DFT results

According to DFT-r2SCAN, Sn2InCu (space group No. 160) has a number of 3d electrons per copper atom in filled states of 9.7, an occupied Cu 3d band center relative to the Fermi level of -3.54 eV, a number of 5s electrons per indium atom in filled states of 1.4, an occupied In 5s band center relative to the Fermi level of -4.55 eV, a number of 5p electrons per indium atom in filled states of 1.6 and an occupied In 5p band center relative to the Fermi level of -3.66 eV.

At the DFT-r2SCAN level, NiMoW2B3 (space group No. 63) shows a number of 2p electrons per boron atom in filled states of 2.6 and an occupied B 2p band center relative to the Fermi level of -5.49 eV.

According to DFT-r2SCAN, YPdAgSi2 (space group I-4m2) has a number of 3p electrons per silicon atom in filled states of 3.1 and an occupied Si 3p band center relative to the Fermi level of -3.59 eV.

At the DFT-r2SCAN level, Mn2MoP (space group No. 63) shows a number of 4d electrons per molybdenum atom in filled states of 5.5, an occupied Mo 4d band center relative to the Fermi level of -2.56 eV, a number of 3d electrons per manganese atom in filled states of 5.8, an occupied Mn 3d band center relative to the Fermi level of -2.47 eV, a number of 3p electrons per phosphorus atom in filled states of 3.8 and an occupied P 3p band center relative to the Fermi level of -5.46 eV.

At the r²SCAN+rVV10 level, AsIF3 (space group No. 7) shows a number of 2p electrons per fluorine atom in filled states of 5.5 and an occupied F 2p band center relative to the Fermi level of -5.12 eV.

According to DFT-r2SCAN, In3Pd2RhY3 (space group No. 189) has a number of 5s electrons per indium atom in filled states of 1.1, an occupied In 5s band center relative to the Fermi level of -5.91 eV, a number of 5p electrons per indium atom in filled states of 2.2 and an occupied In 5p band center relative to the Fermi level of -2.46 eV.

At the DFT-r2SCAN level, AlPt2GdSi (space group No. 129) shows a number of 5d electrons per gadolinium atom in filled states of 2.1, an occupied Gd 5d band center relative to the Fermi level of -2.83 eV, a number of 4f electrons per gadolinium atom in filled states of 7.1, an occupied Gd 4f band center relative to the Fermi level of -5.41 eV, a number of 5d electrons per platinum atom in filled states of 9.0 and an occupied Pt 5d band center relative to the Fermi level of -4.20 eV.

At the DFT-r2SCAN level, MnRaH9 (space group No. 194) shows a number of 3d electrons per manganese atom in filled states of 6.2, a centroid of the occupied Mn 3d PDOS (E_VBM = 0) of -0.96 eV, a number of 1s electrons per hydrogen atom in filled states of 1.2 and a centroid of the occupied H 1s PDOS (E_VBM = 0) of -2.00 eV.